Calculated properties

Calculations on an O atom (bonded to 1 In and 2 Ga; 2.78 Å from the defect) at an O vacancy holding one H (charge +1; as H on metal; the missing O was bonded to 2 Ga and 1 Zn; nearest metals Ga at 1.7 Å, Ga at 1.9 Å, Zn at 2.3 Å, Ga at 3.6 Å and In at 3.8 Å) in amorphous InGaZnO4 of low density (4.75 g/cm³) with r2SCAN meta-GGA (remark: such values missed their lab check; a learned potential made the glass) yield a quadrupole coupling C_Q of ¹⁷O of 5.61 MHz and a field-gradient asymmetry η of 0.39.
With PBEsol ΔSCF on r2SCAN+rVV10 geometries, we obtain for an N atom (bonded to 2 C and Hf, and to Hf of the surface; one of 2 alike) of intact adsorbed Hf(NMe2)4 on bare m-HfO$_{2}$($\bar{1}$11) surface (surface coverage 0.76 nm⁻²) (remark: not checked against measurements) a core-level N 1s binding-energy shift (relative to N bonded to 2 C and Hf in gaseous Hf(NMe2)4) of -0.12 eV.
With RPBE on r2SCAN geometries, we obtain for copper diffusion by exchange with a vacancy in W (Im$\bar{3}$m, no. 229) (on the W sublattice, in a pair with one W vacancy) (remark: not checked against measurements) a migration barrier (in all three dimensions) of 1.75 eV, a top of the highest hop in which the guest moves (above the lowest guest-vacancy pair) of 0.46 eV and a solute-vacancy binding energy (positive if they attract) of 0.24 eV.
With HSE06 on r2SCAN geometries, we obtain for an In atom (neighbours O at 2.04, 2.04, 2.18, 2.18 and 2.29 Å; nearest metal Zn at 2.92 Å; 2.57 Å from the defect) at interstitial H (charge +1; as a hydroxyl; nearest metals In at 2.6 Å, Ga at 2.6 Å, In at 2.7 Å, Ga at 2.8 Å and In at 2.8 Å) in amorphous In-Ga-Zn oxide (In:Ga:Zn = 2:1:1) (remark: such values missed their lab check, which had only other elements; a learned potential made the glass) a quadrupole coupling C_Q of ¹¹⁵In of -310 MHz and a field-gradient asymmetry η of 0.61.